r2SCAN meta-GGA predicts that HBO2 (space group Pna21) (remark: without LO-TO splitting) has a highest-frequency Γ mode without LO–TO splitting of 3550 cm^-1.
PBE0 gives cubic magnesium titanium oxide (Mg2Ti3O8) (space group P4332) (remark: without LO-TO splitting) a highest-frequency Γ mode without LO–TO splitting of 778 cm^-1.